Computed values

| compound | symmetry | theory | ΔHf [eV per atom] |
|---|---|---|---|
| In8Mo(PF6)7F6 | P-1, no. 2 | r2SCAN meta-GGA | -2.6 |
| Ba2TiSi2O8 | P4bm, no. 100 | HSE06 hybrid DFT | -3.2 |
| Hf24CrGe15 | Imm2 | r2SCAN meta-GGA | -0.7 |
| CeAgAs2 | P4/nmm, no. 129 | r2SCAN+rVV10 | -0.9 |
| BaCu | R-3m | r2SCAN+rVV10 | 0.0 |
| Cu2MnTe3 | Pmmn, no. 59 | r2SCAN+rVV10 | -0.2 |
| Pt2Se | Pnma, no. 62 | r2SCAN meta-GGA | 0.0 |
| Mg2ScSbO6 | R3 | r2SCAN meta-GGA | -2.7 |
| Hf7Ru(P2O7)8 | P1, no. 1 | r2SCAN meta-GGA | -2.8 |
| AgGa2AsSe2 | I-4m2, no. 119 | r2SCAN+rVV10 | -0.5 |
| Ag16Hg7RuSi8O32 | P1, no. 1 | r2SCANh | -1.2 |
| Sc8Se3S4 | C2/m, no. 12 | r2SCAN+rVV10 | -1.9 |